Simulation summary

Formula	Space group	Theory	Remark	Energy relative to the R3̄m phase [meV/atom]
Sr2SeTe	P4/mmm	LDA	doubtful: it includes the strain energy of another functional's geometry	26.77
yttrium hypocarbide	Cmcm, #63	AM05	doubtful: it includes the strain energy of another functional's geometry	89.52
aluminium monoxycarbide	I4̄2d, #122	r2SCAN+rVV10	doubtful: it includes the strain energy of another functional's geometry	28.33
MgCdO₂	R3m, #160	SCAN	-	92.95